DFT results

According to VASP (PBE+U), Ca in Al10Ga26N36 has an energy level above the valence-band maximum (VBM) of 0.9006 eV, a base-10 logarithm of the hole capture coefficient of -6.26 cm³/s, a luminescence energy E_lum of 2.44 eV and a radiative electron-capture coefficient Cn of 0.185 10⁻¹³ cm³/s.